{"compound": "Ni₂Co", "space_group": "I4/mmm, no. 139", "method": "DFT (PBEsol)", "density of states within about 0.4 eV of the Fermi level [states/eV per atom]": 1.172, "spin polarisation near the Fermi level [%]": -64.15, "largest spin moment on one atom [μB]": 1.666}